DFT results

formula; symmetry; functional; remark; ΔE_f [eV atom⁻¹]
CaCu2Al; #160; rev-vdW-DF2; doubtful: it includes the strain energy of another functional's geometry; -0.2
Cs2InCrI2Cl4; I4/mmm; DFT-PBEsol; -; -1.3
Ag4CuS2; #166; PET-MAD-S 1.6 (machine-learned potential); -; -0.1
Ga3Al2InSb3As3; #1; DFT-PBEsol; -; -0.2